Calculated properties

According to HSE12s, neutral interstitial B in Ba2Pt3Si4Zn (P-4m2, tetragonal) (periodic cell with 30 atoms) has an electronic density of states near the Fermi level (within about 0.4 eV) of 0.357 states/eV per atom.

At the DFT (LDA) level, BaAg2BiAs (P4/nmm) shows an electronic density of states near the Fermi level (within about 0.4 eV) of 0.278 states/eV per atom.

At the MS0 level, a neutral H interstitial in In8N5P3 (Pm) (32-atom cell) shows an electronic density of states near the Fermi level (within about 0.4 eV) of 0.076 states/eV per atom.

At the DFT (r2SCAN) level, a neutral missing Sn atom (8-fold site) in Pt3Sn2 (Cmcm, orthorhombic) (periodic cell with 30 atoms) shows an electronic density of states near the Fermi level (within about 0.4 eV) of 0.385 states/eV per atom.

According to DFT (LDA), MnNi4Si4Ge2 (C2) has an electronic density of states near the Fermi level (within about 0.4 eV) of 0.446 states/eV per atom, an electron spin polarization in an energy window around EF of -17.15 % and a largest single-site spin moment (m_max) of 3.412 μB.

According to DFT (PBEsol), a Li substitutional on Zn in Cu3Mg2Zn (P63/mmc, hexagonal) (substituted fraction x = 1/6) has an electronic density of states near the Fermi level (within about 0.4 eV) of 0.348 states/eV per atom.

At the DFT (PBEsol) level, an As substitutional on Si (5-fold site) in PdSi3Sr (I4mm, tetragonal) (substituted fraction x = 1/27) shows an electronic density of states near the Fermi level (within about 0.4 eV) of 0.322 states/eV per atom.

At the mBEEF level, Mg14GaSn (Amm2) shows an electronic density of states near the Fermi level (within about 0.4 eV) of 0.356 states/eV per atom.

According to optB86b-vdW, a neutral missing Mg atom in Bi3Mg4 (I-43d, cubic) (periodic cell with 28 atoms) has an electronic density of states near the Fermi level (within about 0.4 eV) of 0.572 states/eV per atom.

According to DFT (LDA), a neutral Fe-on-Ir antisite in Co3FeIr4 (I4/mmm, tetragonal) (periodic cell with 32 atoms) has an electronic density of states near the Fermi level (within about 0.4 eV) of 1.460 states/eV per atom, an electron spin polarization in an energy window around EF of -0.32 % and a largest single-site spin moment (m_max) of 2.547 μB.

According to optB88-vdW, a Zr substitutional on Ti (10-fold site) in BiTi3 (C2/c, monoclinic) (substituted fraction x = 1/24) has an electronic density of states near the Fermi level (within about 0.4 eV) of 1.109 states/eV per atom.

At the DFT (PBEsol) level, Pb substituting for Tl in LaPdTl (P31m) (1 in 9) shows an electronic density of states near the Fermi level (within about 0.4 eV) of 0.624 states/eV per atom.